First-principles data

Q: What does HSE06 give for a (101̄4)-oriented surface of alpha-AsF₆Na (top layer F, then F, from the bulk band edges)?
A: The ionization energy is 11.71 eV.